NH₂/NH-terminated amorphous Si₃N₄ (4.3 NH₂/nm², 4.3 NH/nm²), reaction N-H* + HfCl4 → N-HfCl3* + HCl, 1.16 nm² surface unit cell, gas-phase pressure of 10 Pa | transition-state theory on rev-vdW-DF2//r²SCAN+rVV10 (remark: this method missed its lab check on sticking probabilities; its edge-sharing tetrahedra may be unusually reactive; one patch of a glass that a learned potential made; the slab has a lower form) | Arrhenius activation energy of the reaction from the adsorbed state at 250 °C: 0.65 eV | decadic logarithm of the rate coefficient in s⁻¹ for reaction out of the adsorbed state at 250 °C: 5.8 | log kb (base 10, backward reaction, s⁻¹) at 250 °C: 12.4 | log10 γ (γ = reaction probability per collision) at 250 °C: 0.0
dried non-crystalline SiO₂ featuring exposed, strained Si sites and free OH groups at an areal density of 1.4 nm⁻², reaction [C4H9S]* + MoO2Cl2 → Cl* + [C4H9S]MoO2Cl at a full inhibitor layer of butanethiol (bound by BuSH → C4H9S* + H*; 0.7 per nm²), 1.45 nm² surface unit cell, gas-phase pressure of 10 Pa | transition-state theory on HSE06-D3(BJ)//r²SCAN+rVV10 (remark: not checked against measurements; one patch of a glass that a learned potential made; the slab has a lower form; with estimated vibrations) | Arrhenius activation energy of the reaction from the adsorbed state at 400 °C: 1.00 eV | decadic logarithm of the rate coefficient in s⁻¹ for reaction out of the adsorbed state at 400 °C: 4.3 | log kb (base 10, backward reaction, s⁻¹) at 400 °C: 5.5 | log10 of the desorption rate constant of the gaseous product in s⁻¹ at 400 °C: 12.6 | log10 γ (γ = reaction probability per collision) at 400 °C: -7.2
bare Ru(0001) slab, reaction [C4H6O]H* + RuO4 → [C4H6O]ORuO2(OH)* at a full inhibitor layer of butanal (bound by butanal → C4H7O* + ½ H2; 3.8 per nm²), 1.57 nm² surface unit cell, gas-phase pressure of 10 Pa | transition-state theory on optB88-vdW//r²SCAN+rVV10 (remark: not checked against measurements; its electronic state is in doubt; the adsorbed precursor is ionized, so this holds only at about one per cell; with estimated vibrations) | Arrhenius activation energy of the reaction from the adsorbed state at 250 °C: 0.53 eV | decadic logarithm of the rate coefficient in s⁻¹ for reaction out of the adsorbed state at 250 °C: 6.3
amorphous Al₂O₃ film surface with an areal OH density of 7.2/nm², reaction O-H* + PCl3 → O-PCl2* + HCl, 1.11 nm² surface unit cell, gas-phase pressure of 10 Pa | transition-state theory on ωB97M-V//r²SCAN+rVV10 (remark: r2SCAN+rVV10 missed its lab check on sticking probabilities; a lower path may exist; includes a surface proton's move; one patch of a glass that a learned potential made; other bonds change too; the slab has a lower form) | Arrhenius activation energy of the reaction from the adsorbed state at 250 °C: 0.90 eV | decadic logarithm of the rate coefficient in s⁻¹ for reaction out of the adsorbed state at 250 °C: 3.3
bare W(110) slab, reaction HfCp2Cl2 → Hf(C5H5)2Cl* + Cl* (HfCp2Cl2 = dichlorobis(cyclopentadienyl)hafnium) at a full inhibitor layer of acetylacetone (enol) (bound by Hacac → C5H7O2* + ½ H2; 2.7 per nm²), 1.48 nm² surface unit cell, gas-phase pressure of 10 Pa | transition-state theory on r²SCAN+rVV10 (remark: not checked against measurements; other bonds change too; the inhibitors move aside, over an unknown barrier; with estimated vibrations) | Arrhenius activation energy of the reaction from the adsorbed state at 250 °C: 0.41 eV | base-10 logarithm of the Arrhenius A factor for reaction from the adsorbed precursor state in s⁻¹ at 250 °C: 12.0 | decadic logarithm of the rate coefficient in s⁻¹ for reaction out of the adsorbed state at 250 °C: 8.0 | log10 of the gross forward rate per site in s⁻¹ at 250 °C, not corrected for the reverse reaction: -1.4
bare TiN(100), reaction Hf(OiPr)4 → C12H27HfO4* + H* (by C-H scission, on the surface's metal atoms; Hf(OiPr)4 = tetraisopropoxohafnium), 1.78 nm² cell, gas at 10 Pa | transition-state theory on optB88-vdW//r²SCAN+rVV10 (remark: r2SCAN+rVV10 missed its lab check on sticking probabilities) | Arrhenius activation energy of the reaction from the adsorbed state at 250 °C: 1.69 eV | decadic logarithm of the rate coefficient in s⁻¹ for reaction out of the adsorbed state at 250 °C: -3.8 | log kb (base 10, backward reaction, s⁻¹) at 250 °C: 3.5 | log10 γ (γ = reaction probability per collision) at 250 °C: 0.0
bare Cu(111), reaction HfCp(NMe2)3 → C11H22HfN3* + H* (by C-H scission; HfCp(NMe2)3 = (cyclopentadienyl)tris(dimethylamido)hafnium) at a full inhibitor layer of 1-hexyne (bound by BuCCH → C6H9* + ½ H2; 6.1 per nm²), 1.48 nm² cell, gas at 10 Pa | transition-state theory on rev-vdW-DF2//r²SCAN+rVV10 (remark: not checked against measurements; a surface atom is drawn up, over an unknown barrier; from a constrained structure, not a true saddle; with estimated vibrations) | Arrhenius activation energy of the reaction from the adsorbed state at 250 °C: 4.68 eV | decadic logarithm of the rate coefficient in s⁻¹ for reaction out of the adsorbed state at 250 °C: -32.4 | log10 γ (γ = reaction probability per collision) at 250 °C: -48.5